Relaxed structures from a DFT study of these cases:
- an O vacancy with 2 N in place of 2 O beside it near the interface of amorphous SiO2 on amorphous InGaZnO4
- an O vacancy near the interface of amorphous SiO2 on amorphous InGaZnO4

They can include metastable forms and reference structures, such as a clean host or a free molecule. Learned potentials proposed many of the starting structures, and made any amorphous part.

A periodic cell (Ga20In20N2O147Si35Zn20), relaxed in HSE06:
244
Lattice="11 0 0 0 11 0 0 0 26.3236" pbc="T T T"
O 6.846 4.589 0.022
Si 9.288 10.159 0.077
O 7.595 10.029 0.208
O 4.639 10.361 0.219
O 9.718 0.626 0.421
O 6.663 1.941 0.408
Zn 8.792 2.218 0.634
O 4.606 3.829 0.578
Zn 0.471 5.826 0.554
O 1.563 7.517 0.567
O 2.084 2.547 0.736
Ga 6.228 0.209 0.757
O 1.984 10.473 0.855
In 5.404 5.853 0.962
O 9.582 6.085 1.01
O 6.735 7.458 1.119
O 10.03 9.12 1.111
In 8.731 7.658 1.897
Ga 0.893 8.855 1.906
Zn 2.976 3.922 1.976
In 1.794 1.085 2.229
O 9.035 3.324 2.186
O 1.036 4.805 2.213
O 6.006 10.888 2.531
Zn 4.479 9.529 2.614
O 4.286 5.51 2.696
Ga 10.651 3.714 2.912
O 2.604 8.564 2.866
O 5.947 2.918 3.195
O 10.861 7.619 3.153
O 0.634 10.343 3.201
O 3.419 0.02 3.359
O 0.405 2.122 3.417
O 3.076 2.575 3.406
Zn 7.829 2.704 3.532
O 8.172 8.691 3.586
Ga 5.539 4.591 3.789
O 7.015 5.709 3.82
Zn 0.762 6.026 3.844
Zn 3.578 7.098 3.751
Zn 7.443 10.456 3.832
In 4.976 1.285 4.024
O 8.502 1.022 4.245
O 5.037 8.384 4.18
Ga 2.157 9.957 4.208
Zn 6.733 7.544 4.439
O 10.279 4.742 4.488
In 10.538 0.725 4.76
In 9.918 8.309 4.887
O 2.319 6.27 4.964
Ga 2.405 2.22 5.113
O 6.232 0.015 5.322
O 4.735 4.699 5.425
In 8.384 5.171 5.398
O 1.595 0.57 5.455
O 7.338 3.405 5.535
O 2.511 9.08 5.747
O 4.051 1.765 5.847
O 8.291 7.236 5.801
Zn 5.112 9.475 5.937
O 9.983 10.039 5.875
O 1.739 3.672 6.039
Ga 3.061 4.981 6.23
In 7.835 1.408 6.349
O 10.057 2.126 6.296
Zn 10.824 3.859 6.332
O 0.079 7.12 6.28
Ga 1.868 7.558 6.559
Ga 5.632 3.79 6.785
O 6.002 8.032 6.927
In 2.106 10.514 7.336
O 6.094 2.17 7.446
O 9.321 4.984 7.36
O 3.124 6.451 7.392
Ga 7.674 7.965 7.466
O 4.285 10.267 7.543
Ga 4.62 1.102 7.595
O 3.847 3.965 7.718
O 6.489 5.253 7.662
Ga 10.255 6.674 7.925
Zn 9.721 10.008 7.891
Zn 5.062 6.658 7.998
N 8.588 0.656 8.157
Zn 10.389 1.58 8.199
O 1.642 8.531 8.253
O 2.893 1.291 8.374
O 0.441 10.935 8.427
N 9.145 8.104 8.528
Ga 2.487 3.079 8.561
Ga 7.858 4.588 8.711
O 0.629 3.144 8.751
O 0.569 5.896 8.917
Ga 7.342 0.462 9.52
In 2.351 6.954 9.516
O 4.426 7.695 9.49
O 5.426 0.797 9.562
O 6.933 9.607 9.585
In 4.837 9.672 9.663
O 7.104 3.319 9.784
Ga 10.846 4.386 9.919
O 9.092 5.106 9.987
Zn 0.94 9.551 9.951
Zn 5.309 2.743 10.165
O 3.32 2.984 10.309
O 6.638 6.523 10.623
In 8.554 8.823 10.649
O 2.957 10.079 10.622
O 3.539 5.708 10.655
O 10.231 10.109 10.652
In 2.811 1.06 10.843
O 8.194 0.779 11.184
O 10.012 2.744 11.187
O 1.45 8.021 11.198
Ga 4.939 6.745 11.25
O 0.788 4.9 11.408
Ga 8.081 5.83 11.427
Ga 10.274 0.772 11.514
Zn 2.727 4.317 11.622
In 7.96 2.799 11.709
O 9.248 7.174 11.816
O 1.071 1.3 11.884
O 5.807 2.409 12.056
O 4.767 8.45 12.068
In 0.347 6.79 12.482
O 7.598 9.24 12.575
Zn 0.02 3.691 12.724
O 7.632 4.608 12.678
O 3.609 1.144 12.844
In 2.788 8.878 12.758
Zn 7.929 0.138 13.117
O 4.663 5.695 13.132
O 9.967 10.938 13.24
Si 5.159 1.487 13.27
O 5.952 0.064 13.39
O 2.511 4.22 13.507
O 2.291 6.903 13.503
Ga 5.847 9.129 13.457
O 10.361 5.365 13.656
Zn 8.645 7.971 13.652
O 8.317 2.014 13.808
O 10.564 8.336 13.755
O 1.43 10.197 13.826
In 1.778 1.39 13.94
Si 3.209 5.622 13.949
In 6.006 4.239 13.96
Si 10.85 9.876 14.102
O 10.941 2.485 14.178
O 5.264 2.454 14.535
O 4.154 9.227 14.5
O 6.795 7.876 14.563
Si 9.466 2.429 14.877
Si 9.821 5.331 15.171
O 9.101 3.918 15.433
O 8.757 6.565 15.386
O 3.506 5.684 15.54
O 6.415 5.343 15.561
O 10.328 10.044 15.636
Si 7.125 6.737 15.688
O 2.282 1.788 15.821
O 0.077 5.531 16.149
Si 4.16 9.638 16.08
O 9.609 1.494 16.181
O 5.404 10.649 16.252
O 2.819 10.358 16.616
O 7.891 10.656 16.645
Si 9.473 10.962 16.65
O 4.437 3.709 17.02
Si 3.665 5.114 17.039
O 4.44 8.386 17.043
Si 2.552 0.899 17.105
O 6.842 7.298 17.177
Si 6.503 0.179 17.291
O 6.344 1.787 17.431
Si 0.624 5.435 17.645
O 2.167 4.957 17.666
Si 4.978 2.515 17.94
Si 5.403 7.435 17.913
O 3.822 1.391 17.997
O 4.556 6.067 18.012
O 1.312 0.957 18.138
O 10.026 10.707 18.139
O 0.513 6.929 18.274
O 10.673 4.45 18.511
O 6.34 10.559 18.781
Si 0.001 0.667 18.995
O 10.133 1.996 19.294
O 5.299 3.103 19.422
O 5.772 8.06 19.371
O 2.522 8.028 19.61
Si 1.06 7.34 19.72
Si 10.383 3.5 19.778
Si 5.789 9.593 19.933
O 4.244 9.885 20.33
O 0.406 10.993 20.396
O 3.113 4.12 20.484
O 0.083 8.384 20.473
O 1.202 6.008 20.611
Si 4.684 3.861 20.685
O 9.113 4.024 20.66
O 0.669 3.467 20.752
O 5.337 5.328 20.925
Si 3.261 8.734 20.868
Si 1.732 4.591 21.141
Si 0.581 9.69 21.306
O 6.603 9.798 21.306
O 4.002 7.579 21.737
O 2.119 9.451 21.756
O 4.904 2.989 22.027
Si 5.007 6.378 22.105
Si 8.784 3.962 22.238
O 7.484 3.059 22.53
O 6.425 7.009 22.506
O 1.883 4.765 22.735
O 10.758 9.875 22.663
O 8.858 8.083 22.827
Si 6.683 10.399 22.817
O 6.014 0.862 22.942
O 8.523 5.444 22.88
Si 6.059 2.461 23.014
O 10.095 3.428 23.016
O 8.271 10.645 23.068
Si 7.857 6.885 23.192
O 4.355 5.541 23.359
Si 9.379 9.526 23.373
Si 2.903 5.067 23.93
O 6.053 9.429 23.929
O 5.737 2.953 24.528
Si 10.515 3.471 24.577
O 0.677 2.378 24.827
O 2.925 3.692 24.802
O 2.389 6.348 24.8
O 7.638 6.905 24.812
O 9.631 9.502 24.962
O 2.803 9.114 25.14
O 2.912 0.932 25.171
O 10.865 4.958 25.164
O 9.091 3.224 25.35
Si 2.177 2.386 25.447
In 6.269 8.434 25.648
In 8.69 5.293 25.708
Si 2.763 7.601 25.763
Si 3.074 10.505 25.965
Si 5.902 3.266 26.102
O 4.327 7.341 26.233

A periodic cell (Ga20In20N2O147Si35Zn20), relaxed in HSE06:
244
Lattice="11 0 0 0 11 0 0 0 26.3236" pbc="T T T"
O 6.834 4.597 0.041
Si 9.276 10.154 0.088
O 4.657 10.372 0.138
O 7.584 10.037 0.205
O 9.716 0.621 0.429
O 6.654 1.95 0.421
Zn 8.789 2.215 0.626
O 4.589 3.834 0.572
Zn 0.44 5.843 0.568
O 1.539 7.53 0.564
Ga 6.213 0.214 0.742
O 2.061 2.553 0.722
O 2.011 10.481 0.841
In 5.383 5.867 0.962
O 9.551 6.099 1.029
O 6.703 7.478 1.11
O 9.999 9.111 1.128
In 8.678 7.662 1.925
Ga 0.866 8.838 1.919
Zn 2.962 3.932 1.952
In 1.793 1.078 2.204
O 9.05 3.303 2.191
O 1.027 4.816 2.216
O 5.979 10.884 2.516
O 4.262 5.513 2.691
Zn 4.492 9.504 2.675
Ga 10.656 3.716 2.92
O 2.605 8.556 2.873
O 5.949 2.941 3.2
O 10.856 7.631 3.167
O 0.635 10.36 3.171
O 3.415 0.01 3.363
O 0.441 2.139 3.45
O 3.084 2.57 3.363
Zn 7.825 2.717 3.532
O 8.136 8.709 3.606
Ga 5.527 4.617 3.788
O 6.991 5.73 3.827
Zn 3.577 7.091 3.763
Zn 7.415 10.465 3.827
Zn 0.743 6.038 3.859
In 4.955 1.305 3.986
O 8.489 1.026 4.246
O 5.05 8.354 4.232
Ga 2.139 9.954 4.197
O 10.269 4.733 4.494
Zn 6.772 7.548 4.629
In 10.528 0.729 4.748
In 9.864 8.287 4.907
O 2.308 6.276 4.975
Ga 2.362 2.239 5.054
O 6.2 0.04 5.317
O 1.589 0.58 5.442
O 4.721 4.706 5.429
In 8.364 5.186 5.41
O 7.321 3.405 5.568
O 2.503 9.091 5.742
O 4.024 1.806 5.802
O 8.349 7.192 5.831
Zn 5.095 9.467 5.927
O 10.057 10.036 5.861
O 1.715 3.68 6.005
Ga 3.042 4.978 6.228
In 7.81 1.409 6.34
O 10.038 2.119 6.308
Zn 10.803 3.856 6.313
O 0.087 7.144 6.287
Ga 1.866 7.569 6.561
Ga 5.615 3.772 6.777
O 6.062 8.062 6.953
In 2.071 10.535 7.306
O 9.313 4.967 7.393
O 3.127 6.459 7.393
Ga 4.567 1.108 7.497
O 6.051 2.147 7.475
O 4.276 10.274 7.523
O 3.812 3.957 7.708
O 6.444 5.2 7.698
Zn 9.768 10.008 7.838
Ga 10.146 6.719 7.853
Zn 5.075 6.638 7.956
Ga 7.46 8.369 7.996
N 8.559 0.609 8.131
Zn 10.359 1.588 8.207
O 1.689 8.578 8.258
O 2.892 1.282 8.362
O 0.43 10.962 8.435
Ga 2.48 3.061 8.57
N 9.173 8.172 8.595
Ga 7.845 4.568 8.715
O 0.625 3.175 8.759
O 0.527 6.005 8.87
Ga 7.327 0.476 9.505
In 2.356 6.971 9.497
O 4.457 7.698 9.469
O 6.938 9.5 9.468
O 5.438 0.726 9.625
In 4.766 9.689 9.631
O 7.129 3.24 9.762
Ga 10.881 4.52 9.821
Zn 0.986 9.567 9.946
O 9.086 5.052 10.008
Zn 5.324 2.705 10.146
O 3.345 2.972 10.308
O 3.529 5.721 10.642
O 6.641 6.479 10.594
O 2.936 10.093 10.645
In 8.681 8.893 10.726
O 10.334 10.15 10.73
In 2.852 1.071 10.91
O 8.133 0.684 11.173
Ga 4.948 6.742 11.228
O 1.466 8.008 11.206
O 9.979 2.633 11.256
O 0.778 4.886 11.374
Ga 8.09 5.821 11.427
Ga 10.344 0.789 11.595
Zn 2.725 4.319 11.603
In 7.947 2.742 11.708
O 9.266 7.157 11.827
O 1.127 1.365 11.948
O 5.804 2.381 12.06
O 4.772 8.443 12.062
In 0.364 6.768 12.487
O 7.62 9.214 12.562
Zn 0 3.653 12.676
O 7.634 4.579 12.656
In 2.789 8.863 12.779
O 3.636 1.108 12.898
Zn 7.943 0.119 13.134
O 4.672 5.678 13.118
Si 5.187 1.465 13.295
O 9.975 10.935 13.284
O 5.978 0.039 13.416
O 2.524 4.196 13.49
O 2.3 6.88 13.509
Ga 5.85 9.112 13.457
O 10.372 5.339 13.646
Zn 8.664 7.946 13.667
O 8.316 1.994 13.819
O 10.583 8.333 13.754
O 1.444 10.204 13.842
Si 3.223 5.597 13.943
In 1.805 1.425 13.99
In 6.023 4.23 13.951
Si 10.871 9.867 14.129
O 10.945 2.494 14.188
O 5.3 2.443 14.549
O 4.159 9.21 14.504
O 6.806 7.877 14.563
Si 9.47 2.42 14.881
Si 9.829 5.313 15.16
O 9.095 3.909 15.433
O 8.761 6.553 15.365
O 3.519 5.652 15.533
O 6.415 5.341 15.552
Si 7.131 6.73 15.684
O 10.347 10.022 15.663
O 2.281 1.804 15.875
O 0.078 5.526 16.142
Si 4.167 9.634 16.082
O 9.626 1.483 16.183
O 5.408 10.649 16.246
O 2.827 10.357 16.615
O 7.897 10.653 16.631
Si 9.481 10.954 16.658
O 4.437 3.693 17.037
Si 3.67 5.101 17.041
O 4.453 8.384 17.045
Si 2.559 0.887 17.14
O 6.852 7.29 17.174
Si 6.511 0.174 17.285
O 6.35 1.781 17.438
Si 0.625 5.439 17.64
O 2.169 4.961 17.662
Si 5.413 7.428 17.913
O 3.835 1.374 18.025
Si 4.986 2.503 17.959
O 4.564 6.061 18.004
O 1.323 0.92 18.175
O 10.016 10.706 18.153
O 0.516 6.936 18.26
O 10.671 4.46 18.508
O 6.353 10.543 18.768
Si 10.991 0.664 19.014
O 10.135 2.006 19.283
O 5.309 3.095 19.438
O 5.784 8.051 19.371
O 2.525 8.043 19.593
Si 1.066 7.347 19.706
Si 10.377 3.509 19.774
Si 5.803 9.587 19.928
O 4.258 9.883 20.321
O 0.364 -0.001 20.427
O 3.107 4.098 20.48
O 0.089 8.384 20.469
O 1.218 6.009 20.587
Si 4.679 3.853 20.694
O 9.104 4.029 20.652
O 0.659 3.475 20.751
O 5.32 5.325 20.927
Si 3.263 8.742 20.856
Si 1.732 4.593 21.133
Si 0.577 9.687 21.315
O 6.621 9.808 21.294
O 3.99 7.581 21.726
O 2.125 9.467 21.74
O 4.895 2.988 22.04
Si 4.996 6.382 22.102
Si 8.773 3.974 22.232
O 7.477 3.067 22.523
O 6.413 7.017 22.491
O 1.877 4.781 22.725
O 10.772 9.844 22.685
O 8.847 8.085 22.833
Si 6.699 10.404 22.808
O 6.025 0.865 22.944
O 8.506 5.456 22.867
Si 6.059 2.463 23.02
O 10.083 3.449 23.014
O 8.287 10.652 23.062
Si 7.839 6.892 23.192
O 4.345 5.554 23.362
Si 9.38 9.522 23.384
Si 2.889 5.08 23.927
O 6.069 9.421 23.905
O 5.741 2.958 24.534
Si 10.496 3.489 24.577
O 0.657 2.395 24.817
O 2.91 3.703 24.795
O 2.367 6.358 24.796
O 7.609 6.904 24.81
O 9.623 9.499 24.973
O 2.896 0.945 25.146
O 2.787 9.12 25.121
O 10.84 4.975 25.172
O 9.072 3.236 25.349
Si 2.159 2.395 25.432
In 6.236 8.454 25.644
In 8.67 5.309 25.719
Si 2.739 7.612 25.757
Si 3.077 10.515 25.936
Si 5.894 3.274 26.109
O 4.301 7.349 26.23

A periodic cell (Ga20In20N2O147Si35Zn20, charge +4), relaxed in HSE06:
244
Lattice="11 0 0 0 11 0 0 0 26.3236" pbc="T T T"
Si 9.305 10.053 0.047
O 6.783 4.51 0.092
O 7.636 10.032 0.136
O 6.612 1.854 0.258
Zn 8.676 2.041 0.324
O 4.431 10.317 0.31
Ga 6.13 0.101 0.535
O 9.841 0.517 0.543
Zn 0.483 5.745 0.49
O 4.519 3.696 0.591
O 1.589 7.395 0.557
O 1.823 2.393 0.665
O 1.706 10.287 0.69
In 5.375 5.808 0.997
O 6.797 7.365 1.026
O 9.985 8.961 1.04
O 9.591 5.883 1.154
In 0.709 0.884 1.613
Ga 0.85 8.704 1.823
O 9.16 3.072 1.915
Zn 2.887 3.718 1.857
In 8.71 7.531 1.956
O 1.088 4.757 2.167
O 5.976 10.997 2.343
Zn 4.332 9.621 2.42
O 4.34 5.557 2.735
Ga 10.565 3.843 2.766
O 2.47 8.632 2.841
O 3.299 0.136 3.131
Zn 7.849 2.566 3.137
O 10.807 7.571 3.094
O 0.415 10.397 3.102
O 6.047 3.01 3.239
O 0.392 2.207 3.398
In 4.824 1.385 3.589
O 3.312 2.891 3.602
Zn 3.576 7.18 3.626
O 8.134 8.731 3.581
Zn 7.238 10.421 3.677
Ga 5.527 4.655 3.883
O 6.994 5.788 3.935
Zn 0.737 6.018 3.871
O 5.016 8.504 3.982
Ga 2.061 10.146 4.039
O 8.403 0.991 4.171
O 10.184 4.756 4.338
Ga 1.893 2.413 4.604
Zn 6.669 7.614 4.599
In 10.425 0.678 4.742
In 9.874 8.322 4.819
O 2.358 6.329 4.894
O 5.873 0.192 5.076
O 1.619 0.713 5.285
In 8.414 5.237 5.447
O 4.677 4.677 5.528
O 2.595 9.237 5.608
O 7.207 3.572 5.739
Zn 4.821 9.545 5.761
O 10.563 9.935 5.811
O 1.647 3.692 5.932
O 8.342 7.331 5.893
In 7.337 1.486 6.017
O 0.167 7.186 6.126
Ga 2.968 4.995 6.168
O 10.014 2.055 6.341
Ga 1.915 7.681 6.41
Zn 10.798 3.841 6.612
O 5.952 8.082 6.623
Ga 5.677 3.883 6.864
O 5.718 2.083 7.225
In 1.958 10.591 7.173
O 8.621 0.383 7.262
O 9.497 5.12 7.27
O 3.039 6.487 7.339
N 9.105 1.736 7.475
Ga 7.487 8.277 7.606
O 4.254 10.19 7.603
Zn 4.948 6.848 7.748
Ga 10.181 6.825 7.664
Zn 9.968 9.945 7.698
O 6.313 5.356 7.838
O 2.806 1.375 7.867
O 3.662 4.024 7.88
Ga 4.573 0.948 7.974
O 1.706 8.634 8.165
N 9.183 8.26 8.391
O 0.415 0.009 8.507
Ga 2.247 2.966 8.476
O 0.461 3.362 8.584
O 0.415 6.171 8.907
Zn 10.397 1.621 8.963
O 6.803 9.118 9.205
Ga 7.145 4.838 9.362
In 2.303 6.932 9.452
O 4.39 7.473 9.53
Ga 10.721 4.678 9.703
In 4.814 9.486 9.674
O 5.046 0.674 9.764
O 6.113 3.392 9.783
Zn 4.323 4.096 9.78
Zn 1.02 9.508 9.894
O 8.838 4.619 10.163
O 2.818 2.859 10.307
In 8.548 8.9 10.415
Ga 6.253 1.77 10.627
O 3.413 5.499 10.749
O 6.602 6.114 10.678
O 10.305 10.01 10.703
O 3.033 10.044 10.793
O 10.339 2.054 10.852
O 1.48 7.949 11.163
In 3.263 1.04 11.255
O 7.816 1.25 11.259
Ga 4.875 6.61 11.303
O 0.432 4.858 11.364
Ga 8.165 5.76 11.65
O 9.228 7.178 11.6
Ga 10.771 0.46 11.689
Zn 2.141 4.096 11.708
O 5.092 2.022 12.047
In 8.899 2.906 11.975
O 4.866 8.34 12.061
O 1.413 1.056 12.169
O 7.61 9.314 12.316
In 0.326 6.688 12.441
O 7.619 4.372 12.651
In 2.845 8.888 12.728
Zn 8.02 0.188 12.976
O 4.755 5.645 13.1
O 10.056 10.824 13.315
O 2.361 6.917 13.431
Zn 8.671 8.057 13.386
O 3.642 0.646 13.47
Si 5.135 1.27 13.538
Ga 5.935 9.083 13.452
O 6.141 10.992 13.54
O 2.506 4.31 13.626
O 10.069 5.509 13.668
O 10.525 8.195 13.73
O 8.616 1.98 13.832
Si 3.32 5.708 13.914
O 1.414 9.937 14.036
In 6.112 4.225 14.083
In 1.746 1.019 14.227
Si 10.82 9.682 14.22
O 0.157 2.536 14.363
O 7.059 7.852 14.439
O 4.296 9.139 14.542
O 5.486 2.41 14.58
Si 9.656 2.408 15.001
Zn 1.437 3.788 15.202
Si 9.781 5.344 15.225
O 9.176 3.871 15.535
O 3.602 5.749 15.504
O 6.483 5.466 15.555
Si 7.242 6.836 15.749
O 10.206 9.848 15.696
O 8.855 6.53 15.826
O 2.32 2.143 15.884
O 0.272 5.314 16.013
Si 4.213 9.758 16.061
O 9.746 1.373 16.224
O 2.905 10.707 16.343
O 5.493 10.706 16.302
Si 9.514 10.863 16.753
O 7.937 10.651 16.878
O 4.633 3.822 16.958
Si 3.796 5.19 17.016
Si 2.657 1.135 17.128
O 6.696 7.571 17.067
O 4.26 8.601 17.178
Si 6.536 0.23 17.418
O 6.453 1.853 17.474
O 2.261 4.863 17.515
Si 0.722 5.388 17.611
Si 5.321 7.628 17.923
O 3.923 1.571 18.005
Si 5.13 2.653 17.958
O 4.555 6.205 17.995
O 1.394 1.062 18.089
O 0.626 6.888 18.179
O 10.228 10.605 18.161
O 10.757 4.385 18.407
O 6.236 10.689 18.91
Si 0.126 0.658 18.986
O 10.183 1.941 19.231
O 5.392 3.29 19.409
O 5.753 8.16 19.389
Si 10.425 3.451 19.701
Si 1.057 7.332 19.683
O 2.543 7.972 19.657
Si 5.717 9.662 20.033
O 0.064 8.418 20.348
O 0.63 0.009 20.353
O 3.15 4.28 20.415
O 4.164 9.891 20.43
O 9.117 3.967 20.507
O 1.096 5.989 20.572
O 0.724 3.433 20.656
Si 4.708 3.976 20.683
Si 3.223 8.693 20.949
O 5.409 5.402 21.01
Si 1.727 4.602 21.091
Si 0.572 9.682 21.25
O 6.524 9.802 21.418
O 3.984 7.569 21.828
O 2.037 9.328 21.835
O 4.848 3.018 21.973
Si 8.739 3.989 22.076
Si 4.995 6.388 22.216
O 7.437 3.107 22.435
O 10.636 9.97 22.505
O 8.488 5.515 22.566
O 1.862 4.706 22.691
O 6.345 7.069 22.763
O 8.796 8.148 22.823
O 10.053 3.496 22.884
Si 6.612 10.455 22.905
O 5.953 0.922 22.966
Si 6.018 2.52 22.96
Si 7.893 6.868 23.153
O 8.196 10.698 23.163
Si 9.342 9.59 23.329
O 4.318 5.471 23.397
Si 2.86 4.969 23.912
O 5.973 9.579 24.106
Si 10.435 3.443 24.443
O 5.693 3.05 24.468
O 0.554 2.299 24.701
O 2.836 3.582 24.784
O 2.331 6.219 24.811
O 7.813 6.789 24.794
O 9.736 9.586 24.9
O 2.766 0.82 25.126
O 2.777 8.989 25.082
O 8.986 3.15 25.169
O 10.778 4.877 25.155
Si 2.041 2.282 25.356
In 6.341 8.23 25.523
Si 2.765 7.487 25.721
In 8.665 5.174 25.82
Si 2.919 10.39 25.912
Si 5.818 3.225 26.058
O 4.344 7.24 26.166

A periodic cell (Ga20In20O150Si35Zn20), relaxed in r2SCAN:
245
Lattice="11 0 0 0 11 0 0 0 26.3236" pbc="T T T"
O 6.787 4.589 0.053
O 7.647 10.119 0.146
Si 9.323 10.165 0.126
O 6.658 1.942 0.337
O 4.584 10.363 0.299
O 9.839 0.628 0.642
O 4.525 3.773 0.6
O 1.522 7.476 0.584
Ga 6.215 0.223 0.742
Zn 8.688 2.229 0.721
O 1.893 2.528 0.734
Zn 0.459 5.78 0.661
O 1.82 10.453 0.743
In 5.366 5.843 1.036
O 9.569 6.033 1.14
O 6.766 7.439 1.149
O 9.966 9.049 1.123
In 0.779 0.961 1.713
Zn 2.795 3.805 2.049
Ga 0.794 8.736 2.004
In 8.713 7.585 2.108
O 9.003 3.28 2.273
O 0.992 4.83 2.313
O 6.108 10.94 2.507
Zn 4.484 9.644 2.551
O 4.278 5.554 2.743
O 2.5 8.647 2.826
Ga 10.591 3.788 3.029
O 0.515 10.377 3.149
O 6.056 2.998 3.158
O 3.468 0.133 3.274
O 10.711 7.649 3.266
O 0.403 2.161 3.374
Zn 3.502 7.174 3.615
Zn 7.864 2.658 3.716
O 3.366 2.988 3.66
O 8.068 8.607 3.786
In 4.988 1.382 3.933
Ga 5.443 4.575 3.863
Zn 7.366 10.397 3.938
O 4.997 8.404 3.985
O 6.969 5.686 4.069
Ga 2.159 10.145 4.095
Zn 0.519 6.102 4.167
O 8.578 0.909 4.305
O 10.207 4.647 4.669
Zn 6.582 7.489 4.669
In 10.632 0.805 4.859
O 2.315 6.318 4.889
In 9.771 8.513 5.104
Ga 2.587 2.341 5.163
O 6.058 0.053 5.253
O 1.768 0.724 5.364
O 4.752 4.754 5.574
O 2.637 9.15 5.61
O 7.26 3.198 5.663
In 8.204 5.093 5.735
Zn 4.878 9.456 5.758
O 4.289 2.022 5.956
O 10.917 9.997 5.95
Ga 3.018 5.063 6.084
O 0.172 7.15 6.179
O 8.515 7.152 6.214
O 1.829 3.658 6.261
In 7.819 1.113 6.412
O 10.009 1.946 6.53
Ga 1.929 7.67 6.496
O 8.305 9.898 6.455
Zn 10.78 3.726 6.596
O 5.965 7.928 6.585
Ga 5.544 3.486 6.784
In 1.891 10.543 7.207
O 3.083 6.395 7.368
Ga 7.562 8.499 7.434
O 9.409 4.938 7.492
O 4.233 10.165 7.477
Ga 4.54 0.979 7.627
O 6.49 5.104 7.598
O 6.17 1.889 7.662
Zn 5.102 6.595 7.729
Ga 10.105 6.707 7.667
Zn 9.84 10.122 7.732
O 4.056 3.834 8.082
O 2.77 1.254 8.151
O 1.772 8.585 8.209
O 8.432 0.841 8.459
Ga 2.389 3.002 8.473
O 9.268 8.202 8.487
O 0.548 3.312 8.609
O 0.353 10.979 8.581
Zn 10.268 1.658 8.677
O 0.411 6.128 8.904
Ga 7.395 4.734 9.123
O 6.887 9.109 9.128
O 4.469 7.451 9.427
Ga 6.898 1.279 9.48
In 2.358 6.828 9.453
In 4.815 9.494 9.466
O 5.131 0.595 9.596
Ga 10.825 4.577 9.768
O 6.668 3.221 9.938
Zn 1.038 9.508 9.912
Zn 4.728 3.737 10.035
O 8.962 4.662 10.183
O 2.922 2.915 10.324
O 6.658 6.037 10.476
In 8.512 8.985 10.453
O 10.085 2.164 10.692
O 3.629 5.409 10.691
O 3.072 10.006 10.708
O 10.313 9.95 10.762
In 3.425 1.029 11.03
O 7.67 0.853 11.118
O 1.541 7.934 11.114
Ga 4.979 6.62 11.16
O 0.651 4.927 11.353
Ga 10.666 0.607 11.476
Ga 8.168 5.756 11.55
In 8.295 2.774 11.588
O 9.218 7.197 11.56
Zn 2.35 4.148 11.696
O 1.403 1.049 11.861
O 5.073 2.146 11.994
O 4.908 8.292 12.027
In 0.347 6.732 12.38
O 7.609 9.244 12.39
In 2.885 8.938 12.639
O 7.606 4.447 12.656
Zn 7.973 0.15 12.924
O 4.768 5.686 13.14
O 10.075 10.959 13.229
O 3.617 0.581 13.339
Si 5.095 1.303 13.394
O 2.366 6.976 13.437
Zn 8.669 7.944 13.399
Ga 5.934 9.075 13.415
O 6.088 10.989 13.508
O 8.47 2.002 13.632
O 10.517 8.266 13.633
O 2.538 4.355 13.656
O 10.104 5.623 13.671
In 1.693 1.099 13.911
Si 3.332 5.777 13.928
O 1.41 9.992 13.943
In 6.048 4.167 13.998
Si 10.806 9.767 14.081
O 0.091 2.583 14.155
O 7.036 7.801 14.455
O 4.282 9.095 14.524
O 5.401 2.359 14.574
Si 9.567 2.422 14.741
Zn 1.35 3.771 15.07
Si 9.746 5.334 15.181
O 9.113 3.86 15.377
O 6.448 5.381 15.546
O 3.544 5.844 15.548
O 10.181 9.885 15.582
O 2.217 2.091 15.735
Si 7.194 6.759 15.729
O 8.819 6.478 15.862
O 9.677 1.418 16.017
O 0.217 5.228 16.034
Si 4.166 9.733 16.02
O 2.841 10.645 16.338
O 5.431 10.698 16.28
Si 9.475 10.926 16.592
O 7.899 10.686 16.772
O 4.579 3.842 16.937
Si 2.572 1.12 16.995
Si 3.744 5.211 17.017
O 6.665 7.5 17.067
O 4.239 8.588 17.166
Si 6.501 0.236 17.345
O 6.398 1.858 17.437
O 2.228 4.853 17.567
Si 0.68 5.347 17.615
O 3.838 1.572 17.889
Si 5.054 2.639 17.898
Si 5.291 7.608 17.909
O 1.33 1.132 18.017
O 4.507 6.195 18.04
O 10.154 10.704 18.038
O 0.574 6.868 18.155
O 10.721 4.392 18.489
Si 0.073 0.691 18.912
O 6.245 10.684 18.855
O 10.151 1.964 19.296
O 5.311 3.222 19.387
O 5.739 8.16 19.374
Si 1.032 7.327 19.644
O 2.51 7.992 19.599
Si 10.406 3.467 19.793
Si 5.717 9.675 19.99
O 0.029 8.396 20.333
O 0.579 10.97 20.254
O 3.127 4.247 20.444
O 4.155 9.909 20.379
O 1.102 5.994 20.549
Si 4.692 3.94 20.68
O 9.132 4 20.65
O 0.708 3.445 20.75
Si 3.213 8.703 20.888
O 5.394 5.375 20.965
Si 1.726 4.626 21.13
Si 0.539 9.681 21.212
O 6.527 9.842 21.372
O 3.986 7.57 21.748
O 2.022 9.341 21.774
O 4.864 3.011 21.989
Si 8.755 4 22.23
Si 5.022 6.405 22.158
O 7.436 3.115 22.518
O 10.634 9.983 22.489
O 6.41 7.085 22.586
O 1.881 4.818 22.715
O 8.516 5.516 22.777
O 8.854 8.152 22.929
Si 6.615 10.438 22.894
O 5.95 0.908 22.98
Si 6.009 2.511 23.018
O 10.042 3.465 23.047
O 8.2 10.7 23.146
Si 7.866 6.919 23.238
O 4.358 5.536 23.381
Si 9.368 9.628 23.393
Si 2.885 5.092 23.943
O 5.989 9.472 24.014
O 5.672 3.028 24.515
Si 10.469 3.459 24.614
O 0.639 2.349 24.786
O 2.868 3.71 24.805
O 2.369 6.378 24.785
O 7.663 6.882 24.856
O 9.782 9.726 24.954
O 2.917 0.961 25.191
O 10.825 4.936 25.231
O 2.816 9.108 25.154
Si 2.134 2.397 25.448
O 9.061 3.165 25.407
In 6.261 8.411 25.705
In 8.664 5.274 25.838
Si 2.738 7.6 25.796
Si 3.027 10.515 25.986
Si 5.832 3.274 26.112
O 4.309 7.326 26.265
